First-principles data

noncentrosymmetric orthorhombic Pca2₁ polymorph of HfO2, coherent (nucleation-free) switching through Pbcm, oxygen shifting across the cation planes, (011) film, +1% biaxial strain by LDA (remark: the same calculation in r2SCAN+rVV10 missed its lab check; real films switch at far lower fields) -> intrinsic coercive field for forward switching, from the steepest slope of the energy path 18.3 MV/cm, backward intrinsic coercive field (maximum-slope estimate from the switching path) 18.3 MV/cm
ZrO2 in the polar orthorhombic Pca2_1 structure doped with Ge at 3.12% of cation sites and containing uncompensated O vacancies at 3.12% of O sites, mechanically free, single Zr31GeO62 SQS, monodomain, long axis as 1, polarization as 3, sign of P taken from the fluorite reference by HSE06 (remark: not checked against measurements) -> piezo coefficient d33 -1.5 pm/V, piezo coefficient d31 -4.2 pm/V, piezo coefficient d32 -3.3 pm/V, piezo coefficient d15 -3.9 pm/V, piezo coefficient d24 7.6 pm/V, clamped-film piezoelectric coefficient d33,f along c -3.69 pm/V
O-deficient, Sr-doped monoclinic HfO2 (P21/c), 3.12% of cation sites holding Sr and 1.56% of O sites empty for charge neutrality, epitaxially strained to the (001) plane of the polar phase at -2% biaxial strain, in its own lowest-energy orientation, single Hf31SrO63 SQS by r²SCAN+rVV10 -> mean Born dynamical charge of Sr 2.70 e, mean Born dynamical charge of Hf 5.12 e, mean Born dynamical charge of O -2.56 e
monoclinic Al7InN8 [Cm, monoclinic], S-on-N substitution, chemically ordered alloy, 2a site, 4 Al neighbors, mean bond length 1.94 Å by r²SCAN -> Q_Bader(S), q = +1 -1.71 e
non-crystalline In–Ga–Zn oxide with [In]:[Ga]:[Zn] = 3:2:1, O atom (bonded to 1 In and 2 Ga at 1.85 to 2.09 Å), quenched sample no. 1, free of defects by r²SCAN with semicore states (remark: such values missed their lab check; a learned potential made the glass) -> oxygen-17 quadrupolar coupling C_Q 4.04 MHz
aluminum antimonide, Mg at an interstitial site by DD-RSH-CAM (remark: a lower state may be missing; the guest may have taken a host atom's site; a further charge may be stable; this method missed its lab check) -> lowest stable charge state 0.00 e
isolated H⁰–Pt⁰ atom pair, most stable electronic state found, E = 0 for the dissociated atoms by scalar-relativistic PBE0 (remark: not checked against measurements) -> interaction potential at an internuclear distance of 0.3 Å 518.0 eV, interaction potential at an internuclear distance of 0.35 Å 356.4 eV, interaction potential at an internuclear distance of 0.4 Å 251.8 eV
α-cristobalite SiO2(101) with 4.9 single silanols per nm², O atom (in C6H20Hf2N3O3; bonded to H and Hf; accepting an H bond from O) of the adsorbed product of the step Hf-O-H* + Hf(NMe2)4 → Hf-O-Hf(NMe2)3* + HNMe2 (earlier: HfCl4 binds at O-H and loses Cl as HCl, then H2O replaces the grafted group's Cl with OH, releasing HCl (three times)), coverage 0.61 per nm² by r²SCAN on r²SCAN+rVV10 geometries (remark: the product may have lower forms) -> net Bader charge of the oxygen atom in the ground state -1.30 e, QTAIM charge of O in the presence of the core hole, including the hole's charge -0.78 e, adsorbate Bader electron gain in the core-hole state (overstates charge transfer) 0.15
a Si vacancy near the interface of pseudomorphic Si0.75Ge0.25 on Si(001), 7.5 Å into the Si from interface 1, at a site bonded to 4 Si by HSE06 (remark: one site in one model; one charge is only metastable; this method missed its lab check) -> Fermi energy relative to the Si VBM at which charge states +1 and 0 are equally stable 0.16 eV, E_CBM(Si) − ε(+1/0) 0.97 eV
Rh(cyclo[C(CHCH3)CHCHCHCH]) adsorbed on Rh(111) by rev-vdW-DF2 (remark: this method missed its lab check) -> formation energy, ΔE_form, using solid Rh, CH4 gas and H2 gas as references 6.20 eV
amorphous form of AlOF, reaction Al* + 3 F* + 2 SiCl4(g) → Al vacancy + AlFCl2(g) + 2 SiFCl3(g) at a top Al atom (originally bonded to 4 F and 2 O), rebuilt surface, 1.39 nm² simulation cell by HSE06-D3(BJ)//r²SCAN+rVV10 (remark: r2SCAN+rVV10 missed its lab check on which materials etch; one site of one small amorphous model) -> overall reaction energy per removed atom 4.72 eV
aqueous Si(OH)F2-OSiH3 + HF2⁻ reaction (Si–O cleavage, SiO2 cluster model), associative pathway, 2 additional explicit waters, etchant concentration 1 mol/L by DLPNO-CCSD(T)/CBS//B3LYP-D4 plus ωB97M-V/SMD solvation (remark: this method missed its lab check) -> complexation free energy at 25 °C (reactant complex minus separated reactants) 13.1 kJ mol⁻¹, ΔG_TS1 relative to the sum of the isolated reactants (Si–F bond making, T = 25 °C) 21.6 kJ mol⁻¹, relative free energy ΔG of the adduct IM1 at 25 °C (separated reactants taken as zero) -4.4 kJ mol⁻¹, ΔG(TS2) vs. separated reactants (Si–F formation, 3 H transfers, 25 °C) 40.5 kJ mol⁻¹, G(INT2, adduct) − G(separated reactants) at 25 °C -19.7 kJ mol⁻¹, Gibbs free energy change at 25 °C from the separated reactants to the third transition state (3 H transfers) 27.6 kJ mol⁻¹
clean GaSb(110), reaction Sn (adatom) + Ga (top layer) → Sn (top layer) + Ga (adatom) (an adatom's exchange into the top layer), 1.58 nm² cell by rev-vdW-DF2//r²SCAN+rVV10 (remark: not checked against measurements) -> activation energy 0.85 eV, activation energy of the reverse reaction 1.04 eV
non-crystalline In–Ga–Zn oxide with [In]:[Ga]:[Zn] = 1:1:2, In atom (bonded to 5 O; to 6 O without the defect; 3.61 Å from the defect) at interstitial H (charge -1; as a hydroxyl; nearest metals Ga at 2.5 Å, In at 2.7 Å, Ga at 2.8 Å, In at 3.0 Å and Zn at 3.1 Å) by r²SCAN (remark: not checked against measurements; a learned potential made the glass; the structure isn't a minimum in HSE06; metals trap two of the electrons, and in HSE06 such forms are almost never as stable as charge +1; includes a lasting rearrangement of the glass; without the cell's charged background, about 0.2 eV higher per unit of positive charge; with the core hole its sign may differ) -> In 1s binding energy shift without final-state effects, relative to the In average in the defect-free film 0.45 eV, initial-state contribution to the In 1s binding energy shift, referenced to the same atom with no defect present 0.13 eV
freestanding (112)-oriented tetragonal Hf0.5Zr0.5O2 (P42/nmc) thin film with a thickness of 8 cation layers, -3% equibiaxial strain, adsorbate-free, plane-by-plane Hf/Zr alternation, hkl relative to a 3.6 × 3.6 × 5.2 Å cell by r²SCAN+rVV10 (remark: not checked against measurements) -> energy of the equally strained parent crystal relative to the unstrained bulk monoclinic (P21/c) phase 159.2 meV per cation
Ru(10-15)-mediated conversion of Ru(cyclo[C(CH2CH2)CHCHCHCHCH])(1,3-CHD)* to Ru(1,3-CHD)* and cyclo[C(CH2CH2)CHCHCHCHCH]*, chd: 1,3-cyclohexadiene by rev-vdW-DF2 (remark: this method missed its lab check; a bond is so stretched that an adsorbate may be little more than its pieces; no saddle, and the path may rise further) -> Ea along the proposed path (from the adsorbed reactant) 0.00 eV
wurtzite AlN [P63mc], P on Al's site, charge -2, P relaxed off the site by GGA-PBEsol -> on-site force constant of P along the softest direction 11.5 eV/Å², middle eigenvalue of the on-site force-constant matrix of P 12.9 eV/Å², on-site force constant of P along the stiffest direction 16.6 eV/Å²
(0001) face of beta-Si3N4 carrying 6.0 NH2 sites and 6.0 NH sites per nm², gain peak (mostly the scissor of NH2 bonded to Si) in the infrared difference spectrum (after less before, reacting groups only, field normal to the surface, 20 cm-1 line width) of the step N-H* + SiMe3Cl → N-SiMe2Cl* + CH4, simulation cell of 1.5 nm² by r²SCAN+rVV10 (remark: not checked against measurements; the product may have lower forms) -> gain in integrated IR intensity per cell, taken as that of one line of matching height 5.9 km/mol
reaction Cu(Me-amd)* + O* → Cu(CH3NC(CH3)NCH2)* + OH* on Cu(111), Me-amd: N,N'-dimethylacetamidinate by optB88-vdW//rev-vdW-DF2 (remark: this method puts whole depositions too far uphill) -> ΔE of reaction with adsorbates at infinite separation 0.13 eV
c-indium sesquioxide, H-C pair (H_i–C_O), lowest-energy configuration for each charge state by DD-r²SCAN (remark: not checked against measurements) -> minimum principal component of the elastic dipole tensor, charge state -1, Fermi level at the valence band maximum (positive for expansion) 7.7 eV, elastic dipole tensor, middle principal component, q = -1, EF at VBM, positive if the defect expands the lattice 8.8 eV, largest elastic dipole eigenvalue at charge -1, Fermi energy at the valence-band maximum (positive if the lattice expands) 10.0 eV
CCCC_ad → 2 C2_ad on Mo(321) by rev-vdW-DF2 -> C–C distance at the transition state (breaking bond) 1.88 Å, ν‡ (magnitude of the imaginary frequency, fixed slab) 415 cm-1, q_ads(TS), net Bader charge -2.69 e, zero-point energy correction to the forward activation energy -0.03 eV
amorphous Al2O3 with 7.2 OH per nm², full inhibitor layer of methanethiol (bound by MeSH + OH* → CH3S* + H2O), 1.11 nm² cell, 4.5 molecules per nm² by HSE06-D3(BJ)//r²SCAN+rVV10 (remark: r2SCAN+rVV10 missed its lab check on layers' densities and losses; one patch of a glass that a learned potential made; the full layer is unfavourable at 200 °C and 100 Pa; the slab has a lower form) -> average energy change of the reaction per molecule 0.09 eV, reaction energy of putting back the most weakly held molecule 0.00 eV
low-density a-InGaZnO4 (ρ = 5.53 g/cm³), Zn atom (neighbours O at 2.01, 2.06, 2.11, 2.16 and 2.28 Å; nearest metal Zn at 2.91 Å; 5.28 Å from the defect) at an O vacancy holding one H (charge 0; as H on metal; the missing O was bonded to 1 In, 1 Ga and 2 Zn; nearest metals Ga at 1.9 Å, Zn at 2.0 Å, In at 2.2 Å, Zn at 2.7 Å and Ga at 3.5 Å) by LAK on r²SCAN geometries (remark: a learned potential made the glass; it may ionize in a larger cell; this form is never the stable one in HSE06) -> integrated s spin density within the atom's PAW sphere 0.006 electrons, spin-up minus spin-down p occupancy of the atom's PAW sphere 0.004 electrons, d component of the site-projected spin magnetisation (PAW sphere) 0.001 electrons
the gas-phase dissociative electron attachment e⁻ + FeCp → Fe⁻ + Cp by B2GP-PLYP-D3(BJ)//ωB97X-D3(BJ) (remark: not checked against measurements; a ground state's spin is unsure) -> thermochemical reaction threshold ΔE(0 K) 2.39 eV
silicon replacing nickel at a Σ5 (210)[001] symmetrical tilt boundary in CsCl-structured NiAl, solute coverage 2.73 atoms/nm² by PBEsol + Landauer transport (remark: the same calculation in r2SCAN missed its lab check on pure metals' clean boundaries; may not be converged) -> ΔRA relative to the clean boundary 0.184 fΩ m², Sharvin-corrected specific resistance 0.967 fΩ m², electron reflection coefficient R (mean) 49.7 %, areal Landauer conductance 0.5142 ×10¹⁵ S/m²
non-crystalline In–Ga–Zn oxide with [In]:[Ga]:[Zn] = 1:4:1, O atom (bonded to 1 In and 2 Ga; 3.22 Å from the defect) at interstitial H (charge +1; as a hydroxyl; nearest metals Ga at 2.4 Å, Ga at 2.5 Å, Ga at 2.6 Å, Ga at 2.6 Å and In at 2.7 Å) by LAK on r²SCAN geometries (remark: such values missed their lab check; a learned potential made the glass) -> oxygen-17 quadrupolar coupling C_Q 5.05 MHz
N on O's site in amorphous In-Ga oxide (In:Ga = 3:1), at an O site originally bonded to Ga at 1.85 Å, In at 2.17 Å, In at 2.31 Å, In at 2.32 Å by HSE06 (remark: a learned potential made the glass; not checked against measurements, and a related check on crystals missed; the RPA puts such levels lower in energy; one site in one model; includes a lasting rearrangement of the glass) -> (+/-) transition level below the conduction band 0.63 eV
N dopant at the O site of amorphous In-Ga-O with cation ratio In:Ga = 1:5, O site, first coordination shell in the undefected structure: 2 Ga (1.87, 1.89 Å) + 1 In (2.13 Å) by DD-PBE0 (remark: a learned potential made the glass; not checked against measurements, and a related check on crystals missed; a single hole may be bound too weakly; one site in one model) -> effective correlation energy U -0.24 eV
tetragonal (P42/nmc) ZrO2 with Y on 6.25% of the cation sites and compensating vacancies on 1.56% of the O sites, clamped to the polar phase's (001) plane at -3% biaxial strain, in its own lowest orientation, one quasi-random Zr30Y2O63 cell by HSE06 on r²SCAN+rVV10 geometries (remark: not checked against measurements) -> highest occupied energy level vs. that of the ferroelectric Pca2_1 film, aligned on the anions -0.07 eV, lowest unoccupied level relative to that of the polar Pca21 film, aligned at the anions 0.52 eV
the gas-phase dissociation MoH2Cl4 → MoHCl4 + H by r²SCAN-D4//ωB97X-D3(BJ) (remark: not checked against measurements; the neutral has a lower form) -> bond cleavage energy at 0 K 1.53 eV
free-standing fluorite (Fm-3m) CeO2(110) slab with 8 cation layers, H2O uptake: 4 per 42 Å² per face by r²SCAN+rVV10 (remark: not checked against measurements; sensitive to the arrangement of H; the k-mesh can miss a band edge) -> electron affinity measured from the bulk EC to the mean of the two surface vacuum levels 4.49 eV
aqueous [Ga(H3SiO4)2(H2O)4]⁺, octahedral, singlet, ligand bound by 2 O, protonated at O ×6; ligand, in any protonation state: silicate by B3LYP-D4/C-PCM with no outer waters -> Ga–O(ligand) bond length 1.882 Å, shortest Ga–O(water) distance 2.069 Å, longest Ga–OH2 bond length 2.081 Å